{"compound": "interstitial H in amorphous InGaZnO4 of low density (5.53 g/cm³)", "system": "168-atom sample no. 1, Fermi level at the conduction band minimum, against ½H2", "method": "hybrid DFT (HSE06)", "remark": "a learned potential made the glass; not checked against measurements", "site-minimum formation energy, charge +1 [eV]": -0.84, "formation energy at the most stable site in charge state -1 (hydride only at charge -1) [eV]": 0.71}
{"compound": "wurtzite Al0.67Sc0.33N with Y on 8.33% of the cation sites", "system": "(0001) film at +2% biaxial strain, one quasi-random Al28Sc16Y4N48 cell", "method": "DFT (LDA)", "remark": "the same calculation in r2SCAN+rVV10 missed its lab check", "electronic dielectric constant in the basal plane": 5.71, "ε∞ (E ∥ c)": 6.05}
{"compound": "isolated Mn⁰–Hf⁰ atom pair", "system": "lowest-energy electronic solution found, vs. two non-interacting atoms", "method": "scalar-relativistic CCSD(T)", "remark": "not checked against measurements", "potential energy of interaction with the atoms 0.35 Å apart [eV]": 6590.4, "potential energy of interaction with the atoms 0.4 Å apart [eV]": 4461.1, "potential energy of interaction with the atoms 0.8 Å apart [eV]": 362.0, "potential energy of interaction with the atoms 0.9 Å apart [eV]": 205.5}
{"compound": "RhH(PF3)2(ads) → RhH(PF3)(ads) + PF3(ads) on RhSi(011) with Si termination, MnP structure type, axes b < a < c", "method": "RPBE//rev-vdW-DF2", "intrinsic activation energy of the surface step, from the adsorbed reactant [eV]": 1.36}
{"compound": "beta-magnesium silver antimonide", "system": "r²SCAN geometry", "method": "r²SCAN + Boltzmann transport with a constant mean free path", "remark": "this method missed its lab check; the bands' parts of the mean Hall coefficient nearly cancel, so unequal scattering could change even its sign", "effective carrier density derived from the magnitude of the averaged Hall coefficient at 295 K [×10²² cm⁻³]": 0.589, "Hall mobility per nm of mean free path at 295 K [cm² V⁻¹ s⁻¹]": 1.49}
{"compound": "Si(OEt)4 adsorbed on Si(111), with one CH3 on each top Si atom", "system": "molecular adsorption, coverage 0.87 nm⁻²", "method": "r²SCAN+rVV10", "surface distortion energy [eV]": 0.01, "E(adsorbate in adsorbed geometry) − E(relaxed free adsorbate) [eV]": 0.02, "interaction energy of the deformed adsorbate and surface [eV]": -0.60, "nonlocal dispersion contribution to the adsorption energy [eV]": -0.44}
{"compound": "amorphous Al2O3 with 7.2 OH per nm², carrying the product of Mo(cht)(CO)3 → Mo(cht)(CO)2* + CO", "system": "H2 adsorbed, 1.11 nm² slab cell, gas phase at 10 Pa", "method": "transition-state theory on HSE06-D3(BJ)//r²SCAN+rVV10", "remark": "not checked against measurements; one patch of a glass that a learned potential made; the slab has a lower form", "log10 of the equilibrium fractional coverage by the intact molecule at 250 °C, ignoring reactions": -7.5}
{"compound": "α-pentatantalum trisilicide", "space_group": "I4/mcm, #140", "system": "r²SCAN geometry", "method": "PBEsol + Boltzmann transport with a constant mean free path", "remark": "not checked against measurements", "[ρ(B) − ρ(0)]/ρ(0) (orbital, B ⊥ J, mean of three axes, Bλ = 100 T nm) [%]": 3.7, "[ρ(B) − ρ(0)]/ρ(0) (orbital, B ⊥ J, mean of three axes, Bλ = 1000 T nm) [%]": 66, "longitudinal orbital MR (three-axis average, field × mean free path = 100 T nm) [%]": 2.0, "longitudinal orbital MR (three-axis average, field × mean free path = 1000 T nm) [%]": 27}
{"compound": "gaseous Ga(allyl)Me⁺", "system": "singlet, cation of: (allyl)(methyl)gallium", "method": "ωB97X-D3(BJ)", "Hirshfeld atomic charge of Ga [e]": 0.77, "net charge on the allyl group from Hirshfeld population analysis [e]": 0.17, "total Hirshfeld charge of the methyl group [e]": 0.06}
{"compound": "reaction Mo(N(CH3)2)3(NH2)* → Mo(N(CH3)2)3(NH)* + H* on Mo/N-terminated β-Mo2N(001)", "method": "harmonic transition-state theory on r²SCAN+rVV10//rev-vdW-DF2", "remark": "the same calculation in rev-vdW-DF2 missed its lab check on barriers", "log₁₀ of the forward rate constant k_f (s⁻¹) at 200 °C": 4.9, "log₁₀ of the forward rate constant k_f (s⁻¹) at 300 °C": 6.4, "log₁₀ of the forward rate constant k_f (s⁻¹) at 400 °C": 7.4, "log10 of the reverse rate constant in s⁻¹ at 300 °C, per site at unit coverages": 0.6}
{"compound": "a 7-layer stack of BN in Ab Bc Ca Ab Bc Ca Ab stacking", "system": "sites lettered from the bottom, anions in capitals", "method": "rev-vdW-DF2 with spin-orbit coupling", "remark": "not checked against measurements", "mean electrostatic potential at the atomic positions in layer 2 referenced to that in layer 1 (bottom layer counted first) [mV]": 163.1, "mean electrostatic potential at the atomic positions in layer 3 referenced to that in layer 2 (bottom layer counted first) [mV]": 143.6, "mean electrostatic potential at the atomic positions in layer 4 referenced to that in layer 3 (bottom layer counted first) [mV]": 142.2, "mean electrostatic potential at the atomic positions in layer 5 referenced to that in layer 4 (bottom layer counted first) [mV]": 141.9, "mean electrostatic potential at the atomic positions in layer 6 referenced to that in layer 5 (bottom layer counted first) [mV]": 140.0, "mean electrostatic potential at the atomic positions in layer 7 referenced to that in layer 6 (bottom layer counted first) [mV]": 108.0}
{"compound": "tetragonal P42/nmc ZrO2 with Al substituting 6.25% of the cation sites and charge-compensating vacancies on 1.56% of the O sites", "system": "polar-phase (111) in-plane lattice, ε_∥ = -3%, this phase in its lowest-energy epitaxial orientation, single quasirandom Zr30Al2O63 supercell", "method": "DFT (LDA)", "remark": "not checked against measurements", "average ion-clamped dielectric constant ε_∞": 5.39}